Calculations on TaWSe4 (P-6m2) (+3% biaxial strain in the (0001) plane) with DFT-LDA yield an electronic density of states near the Fermi level (within about 0.2 eV) of 0.450 states/eV per atom.

Calculations on Pb<sub>3</sub>Si<sub>5</sub> (#38) (+1.2% [001]/[010] shear strain) with DFT (PBEsol) yield an electronic density of states near the Fermi level (within about 0.2 eV) of 0.269 states/eV per atom, a strain energy of 0.208 meV/atom and a shear stress component of 0.215 GPa.